DFT results

PBEsol gives HfNb2TiO8 [Cmm2] a ΔE_f of -2.99 eV atom⁻¹.
r2SCAN+rVV10 gives MnFePtPd [Pmmm] a largest atomic spin magnetic moment of 3.873 μ_B.